With rev-vdW-DF2, we obtain for an ordered monolayer of the thiol C7H8S (R-SH → RS* + H*, R = benzyl, H* on a surface anion) on bare anatase TiO2(101) (remark: this kind of calculation missed its lab check; at one density or more, protons moved, so the layer isn't quite the equation's product) a most favourable monolayer density in terms of energy per molecule (of 2.58, 3.45 and 5.17) of 2.58 molecules/nm².

With harmonic transition-state theory on optB88-vdW//rev-vdW-DF2, we obtain for the dissociation of adsorbed SiH$_{3}$F into adsorbed SiH$_{3}$ and adsorbed F on the Si-terminated (021) surface of ZrSi$_{2}$ (c < a < b setting) (remark: the same calculation in rev-vdW-DF2 missed its lab check on barriers; DFT didn't follow the whole path) a log10 k$_{f}$(200 °C) in s⁻¹ of 6.5, a log10 k$_{f}$(300 °C) in s⁻¹ of 7.4, a log10 k$_{f}$(400 °C) in s⁻¹ of 8.0, a log10 of the site-normalized backward rate constant in s⁻¹ at unit coverages, 300 °C of -0.6 and a log10 of the reactive sticking coefficient at 300 °C of -4.2.

Calculations on the lithium-manganese pair ($\mathrm{Li_{Ga}}$–$\mathrm{Mn_{Ga}}$) in wurtzite GaN [P6$_{3}$mc] (charge -2, spin 2, about Cs symmetry, nucleus: Ga with 4 N at 1.93 to 1.96 Å, 3.23 Å from the atom with the most spin, mean of 2 alike) with DFT-HSE06 (remark: the isotropic part lacks core polarization) yield a ⁶⁹Ga principal hyperfine coupling constant (smallest in magnitude) of 11.3 MHz, an intermediate-magnitude principal value of the ⁶⁹Ga hyperfine tensor of 12.1 MHz and a ⁶⁹Ga principal hyperfine coupling constant (largest in magnitude) of 13.9 MHz.

Calculations on the etch step (*CH2)(*O)2SiF + HF(g) + NH3(g) → (*O)2SiF2 + *CH3 + NH3(g) (HF breaking the Si-C back bond, with NH3 as the proton's relay; CH2 in place of one of the site's O neighbours) on α-cristobalite SiO$_{2}$(101) with 4.9 ≡Si-OH per nm² (one OH per surface Si bearing it) (periodic surface cell, 1.63 nm² in area) with RPBE//r²SCAN+rVV10 (remark: not checked against measurements) yield a coadsorption energy of the two molecules before reaction (negative = bound) of -0.92 eV, a net reaction energy including product desorption, relative to the separated reactants of 0.23 eV, a ΔE from separated reactants to adsorbed products, prior to desorption of -0.04 eV and a desorption energy (E$_{des}$) of the gas-phase product of 0.27 eV.

Calculations on an N atom (in C9H17HfN2; bonded to 2 C and Hf, and to Al of the surface; one of 2 alike) of reacted HfCp(NMe2)3 (split into C9H17HfN2 (on Al and N) and C2H6N (on Al)) on bare AlN (10$\bar{1}$0) substrate (surface coverage 0.59 nm⁻²) with r²SCAN+rVV10 (remark: other products may be lower) yield a N-C bond distance of 1.48 Å, a N-Hf bond distance of 2.36 Å, a N–Al(surf) bond length of 1.95 Å and a height above the topmost non-hydrogen atom of the adsorbate-free surface of 2.0 Å.

With DFT-HSE06, we obtain for a Si dangling bond (backed by three C) with added SH near the interface of SiO2 on the polar faces of 4H-SiC (model 3) (0.7 Å into the 4H-SiC from interface 1, the Si face, (0001), of 4H-SiC against SiO2) (remark: one site in one model; its depth differs with its charge) a net spin moment of the cell at charge -1 of 1 Bohr magnetons and a highest Hirshfeld atomic spin density, on Si, q = -1 of 0.39 Bohr magnetons.

Calculations on vacancy-assisted platinum migration in OsAl [Pm$\bar{3}$m] (on the Os sublattice, in a pair with one Os vacancy) with PBEsol on r²SCAN geometries (remark: not checked against measurements) yield a solute–vacancy binding enthalpy at 0 K (positive when the pair is bound) of 0.18 eV.

Calculations on the fluorine-vacancy pair ($\mathrm{F_{O}}$–$\mathrm{V_{O}}$) in HfSiO$_{4}$ [I4$_{1}$/amd] (charge 0, spin 1/2, about Cs symmetry, nucleus: Hf with 6 O at 2.09 to 2.26 Å and 1 F at 2.27 Å, 3.05 Å from the atom with the most spin) with DD-PBE0 on HSE06 geometries (remark: hardly checked against measurements for such a metal; this charge is never the stable one; the orbital term is left out, and may be large; the isotropic part lacks core polarization) yield an isotropic hyperfine coupling constant of ¹⁷⁷Hf of 130 MHz and an axial part (A∥ − A$_{iso}$)/2 of the ¹⁷⁷Hf hyperfine tensor of 8.88 MHz.

With r²SCAN+rVV10//rev-vdW-DF2, we obtain for the reaction Al(iPr-amd)(C2H5)* → Al(iPr-amd)* + C2H5* on Al/Cu-terminated θ-CuAl2(101) (iPr-amd: N,N'-diisopropylacetamidinate) (remark: the same calculation in rev-vdW-DF2 missed its lab check) an E$_{a}$ from the adsorbed reactant of 0.93 eV.

Calculations on polar orthorhombic (Pca21) Hf0.75Zr0.25O2 with Al on 6.25% of the cation sites and compensating vacancies on 1.56% of the O sites (stress-free, one quasi-random Hf23Zr7Al2O63 cell, uniform polarization reversal through the tetragonal structure) with r²SCAN+rVV10 (remark: this method missed its lab check; the tetragonal structure is distorted; real films switch at far lower fields) yield an intrinsic coercive field for forward switching, from the steepest slope of the energy path of 11.1 MV/cm and an intrinsic coercive field from the maximum slope of the switching path, backward of 7.6 MV/cm.

With DD-PBE0 on HSE06 geometries, we obtain for the gallium-oxygen pair ($\mathrm{Ga_{Si}}$–$\mathrm{O_{i}}$) in 4H-SiC [P6$_{3}$mc] (4H polytype, charge 0, spin 1/2, on the quasi-cubic site of Si, about Cs symmetry, nucleus: O with 1 C at 1.35 Å, 1 Si at 1.65 Å and 1 Ga at 2.01 Å, part of the defect, 1.35 Å from the atom with the most spin) a ¹⁷O isotropic hyperfine coupling constant of -26.3 MHz, an electron–nuclear dipolar coupling constant T for ¹⁷O (A∥ = A$_{iso}$ + 2T) of -17.4 MHz, a ¹⁷O NQCC of 8.08 MHz and a spin-up minus spin-down electron count in the atom's Voronoi cell of 0.096 electrons.

With r²SCAN ΔSCF, we obtain for a Ga atom (neighbours O at 1.84, 1.84, 1.89, 2.00 and 2.11 Å; nearest metal Ga at 2.96 Å) in amorphous form of Ga$_{2}$O$_{3}$ (defect-free, melt-quenched sample 7) (remark: not checked against measurements; a learned potential made the glass) a XPS chemical shift ΔE$_{b}$ of the Ga 2p level relative to its mean in the defect-free film of 0.05 eV.

Calculations on a bilayer of H-WSeTe (Se-W-Te from the bottom) on H-WSeTe (Te-W-Se from the bottom) in AbA BaB stacking (stacking notation starts at the bottom, capitals mark anions) with r²SCAN+rVV10 (remark: not checked against measurements) yield a VBM at Γ relative to the vacuum level above of -4.326 eV, a fraction of the VBM state localized on layer 1 from the bottom of 50 %, a fraction of the VBM state localized on layer 2 from the bottom of 50 %, a conduction band edge E$_{c}$ at 0.55 of the Γ–K distance from the zone center, relative to the vacuum level on the upper side of -3.299 eV, a proportion of the conduction-band-edge state localised in layer 1 from the bottom of 50 % and a proportion of the conduction-band-edge state localised in layer 2 from the bottom of 50 %.

Calculations on La on Zr's site next to interstitial H in ZrSiO4 [I41/amd] (charge +2, spin 1, about C1 symmetry, nucleus: Zr with 8 O at 2.05 to 2.31 Å, 8.31 Å from the atom with the most spin) with PBEsol on HSE06 geometries (remark: the defect's images may have set the spin's place; the isotropic part lacks core polarization) yield a Zr-91 spin-dipolar hyperfine constant A$_{dip}$ (A∥ = A$_{iso}$ + 2A_dip) of -0.08 MHz.

Calculations on the reaction Ir(C2H4)2(acac)* → Ir(CH3C(O)CC(CH3)O)(C2H4)2* + H* on Ir(211) precovered with 2.2 Si per nm² (1.82 nm² cell, acac: acetylacetonate) with optB88-vdW//rev-vdW-DF2 (remark: the same calculation in rev-vdW-DF2 missed its lab check on clean surfaces' barriers) yield an apparent activation energy relative to the gas-phase reactant of -2.83 eV.

With PBE0-D3(BJ)/SMD//B3LYP-D4, we obtain for the aqueous cleavage of the Si-Ge bond of SiH2(GeH3)-GeH3 (a cluster model of SiGe) by OH⁻ (1 further explicit water, etchant at 1 mol/L, associative path) (remark: this method missed its lab check; with so few waters the separated reactants lie too high, so the etchant seems too reactive) a ΔG$_{PC}$ relative to isolated reactants (T = 25 °C) of -53.3 kJ mol⁻¹.

With DD-PBE0 on HSE06 geometries, we obtain for a substitutional cobalt impurity at the yttrium site ($\mathrm{Co_{Y}}$) in cubic Y$_{2}$O$_{3}$ [Ia$\bar{3}$] (charge -2, spin 1, on the Y site with 6 O at a mean 2.28 Å, about C1 symmetry, nucleus: Y with 6 O at 2.21 to 2.36 Å, 3.26 Å from the atom with the most spin) (remark: hardly checked against measurements for such a metal; the isotropic part lacks core polarization) an A$_{iso}$(⁸⁹Y) of 3.71 MHz and an anisotropic ⁸⁹Y hyperfine parameter b (A∥ = a + 2b) of 0.47 MHz.

With PBEsol ΔSCF on HSE06 geometries, we obtain for a Ge atom (bonded to 1 Si at 2.41 Å and 2 Ge at 2.46 to 2.53 Å; 2.0 Å from the defect's centre; 4.8 Å into the Si0.5Ge0.5 from the interface) at a Ge vacancy (charge -1; spin moment 1 μB; 3.5 Å into the Si0.5Ge0.5 from the interface) in a stack of fully strained Si$_{0.5}$Ge$_{0.5}$ epilayer on (001)-oriented silicon (remark: atoms' shifts narrowly missed their lab check; one small model of the interface; the mean of any spin-split line) a Ge 2p core-level shift (CLS) referenced to the same atom in the defect-free cell of -0.69 eV.

With DFT-r2SCAN, we obtain for magnesium grain boundary diffusion in fcc copper at the Σ9 (221)[1$\bar{1}$0] symmetric tilt GB (remark: this method missed its lab check) a segregation energy relative to the most stable site in bulk Cu (negative = favourable) of -0.32 eV.

Calculations on an O atom (bonded to 4 In; 3.81 Å from the defect) at interstitial H (charge +1; as a hydroxyl; nearest metals In at 2.6 Å, In at 2.7 Å, In at 2.8 Å, In at 2.9 Å and In at 3.0 Å) in amorphous In-Zn oxide (In:Zn = 2:1) with DFT-r2SCAN (remark: not checked against measurements; a learned potential made the glass; without the cell's charged background, about 0.2 eV higher per unit of positive charge; with the core hole its sign may differ) yield a ΔE$_{B}$(O 1s, initial state) with respect to the pristine-film O average of 0.06 eV and an initial-state oxygen 1s core-electron binding energy minus that of the same atom without the defect of -0.16 eV.

With RPBE on r²SCAN geometries, we obtain for vacancy-assisted vanadium migration in Ta$_{2}$C [P$\bar{3}$m1] (on the Ta sublattice, in a pair with one Ta vacancy) (remark: not checked against measurements) a solute–vacancy binding enthalpy at 0 K (positive when the pair is bound) of 0.10 eV.

Calculations on the Ti-F complex (substitutional Ti and off-center substitutional F on two Ru sites) in Ru [P6$_{3}$/mmc] (supercell with 96 lattice sites) with DFT-r2SCAN yield a Ti–F interatomic distance (most energetically favourable geometry identified) of 1.98 Å.

With HSE06 on r²SCAN+rVV10 geometries, we obtain for zinc blende AlN with Y on 25% of the cation sites (stress-free, one quasi-random Al36Y12N48 cell) (remark: not checked against measurements) a highest occupied level relative to that of the wurtzite phase, aligned at the anions of -0.35 eV and a CBO with respect to the wurtzite phase (anion-aligned, positive if higher than in wurtzite) of 0.07 eV.

Calculations on the calcium-copper pair ($\mathrm{Ca_{Hf}}$–$\mathrm{Cu_{i}}$) in monoclinic HfO$_{2}$ (charge +2, spin 1/2, about C1 symmetry, nucleus: Hf with 7 O at 2.05 to 2.21 Å, 3.54 Å from the atom with the most spin, mean of 2 alike) with r²SCAN on HSE06 geometries yield a spin-up minus spin-down electron count in the atom's Voronoi cell of -0.005 electrons.